Calculated properties

YPbTlBr6 in P-31c by r2SCAN+rVV10 => electrons per atom (filled shells, Tl 6s) 2.0, band centre from the valence band top (filled shells, Tl 6s) -3.42 eV, electrons per atom (filled shells, Tl 6p) 0.8, electrons per atom (filled shells, Pb 6s) 2.0, band centre from the valence band top (filled shells, Pb 6s) -6.48 eV, electrons per atom (filled shells, Pb 6p) 1.3
V3Tl2RbF12 in R-3m by r2SCAN+U => effective density of valence states at 300 K 2.8e+20 per cm³, distance to the next valence band of its spin 0.18 eV, distance to the valence top of the other spin 2.34 eV
Zr2NiIr in P21/m by r²SCAN => states at the Fermi level 0.75 per eV per atom
MnLaN2 in Pmmn by r²SCAN => mean spins with what they induce (Mn) 3.61 μB
InTa3C2 in P63/mmc by r²SCAN => electrons per atom (filled shells, C 2p) 3.3, band centre from the Fermi level (filled shells, C 2p) -5.13 eV
Mg15Ca in P-6m2 by r²SCAN => reflectance (450 nm) 88 %, reflectance (550 nm) 89 %, reflectance (633 nm) 90 %, reflectance (650 nm) 90 %
C6H16Cl4CoN2 in C2/c by r2SCAN+rVV10 => mean electron mass 37.00 m_e
In3Rh2NiZr2Hf in Amm2 by r²SCAN => quadrupole coupling size (Zr) 19.3 MHz, highest NQR line (Zr) 5.75 MHz, field gradient Vzz (Ni) 3.36 ×10²¹ V/m², field gradient's asymmetry (Ni) 0.14, quadrupole coupling size (Ni) 13.2 MHz, highest NQR line (Ni) 6.60 MHz